Computed values

HgSbP (Cm) (under uniaxial strain of +0.8% in the [010] direction) was studied in DFT-LDA, where its density of states within about 0.2 eV of the Fermi level equals 0.150 states/eV per atom. Within LAK, TaRh2B4 (Immm) is found to have a density of states within about 0.2 eV of the Fermi level of 0.203 states/eV per atom. Ti2MoAl5 (Pmm2) was studied in r2SCAN+rVV10, where its density of states within about 0.2 eV of the Fermi level equals 0.533 states/eV per atom. Within DFT-LDA, MoN (P63/mmc) (under uniaxial strain of -0.75% in the [0001] direction) is found to have a density of states within about 0.2 eV of the Fermi level of 0.372 states/eV per atom, an energy relative to the unstrained cell of 1.321 meV/atom and a uniaxial stress, positive in tension of -5.695 GPa.